crystal	space group	system	functional	remark	result
HgSO$_4$ (mercury(II) sulfate)	-	nanosheet	revPBE+D3(BJ)	-	ionization potential 7.28 eV
InScO$_3$(0 0 1) surface	C2/m	6.6 Å thick film	MACE-MPA-0 (machine-learned potential)	-	surface energy σ 0.73 J/m²
Bi$_4$Te$_3$S$_3$	-	nanosheet	HSE06	doubtful: it includes the strain energy of another functional's geometry	mixing energy relative to isostructural Bi$_2$Te$_3$ and Bi$_2$S$_3$ sheets 46.90 meV atom⁻¹
Al2Cu	Cmcm	neutral Cu vacancy, 36-atom cell	PBE	-	density of states N(E) averaged over approximately E$_F$ ± 0.4 eV 0.338 states/eV per atom
LiP$_5$(1 0 0) surface	Pna2$_1$	5.3 Å thick film	HSE06	-	ionization potential 4.97 eV
W$_2$MoSi$_6$(0 0 1) surface	C2/m	13.4 Å thick film	WC	-	work function Φ 3.90 eV
Ni$_2$InBi(1 0 0) surface	Pmn2$_1$	4.0 Å thick film	PBEsol	-	work function Φ 4.07 eV
VMoN$_2$	P6$_3$/mmc	nickel dopant on a vanadium site, site fraction 1/8	PBE	-	density of states N(E) averaged over approximately E$_F$ ± 0.4 eV 0.468 states/eV per atom
La2Pd4CdPb	P-3m1	-	revPBE	-	density of states N(E) averaged over approximately E$_F$ ± 0.2 eV 0.582 states/eV per atom
Ta$_2$WMoS$_8$	Pmm2	chlorine dopant on a sulfur site (next to 1 Mo and 2 Ta), x_Cl = 6.25%	r2SCAN+D3(BJ)	-	density of states N(E) averaged over approximately E$_F$ ± 0.4 eV 0.307 states/eV per atom
InAlAsSb(11$\bar{2}$0) surface	R3m	3.9 Å thick film	PBEsol	-	CBM depth below vacuum 3.99 eV
ZrTi$_3$Si$_8$	Cm	neutral vacant silicon site (site 1 of 6), 24-atom simulation cell, with respect to the elemental phases	SevenNet-l3i5 (machine-learned potential)	-	formation energy E$_f$ 1.04 eV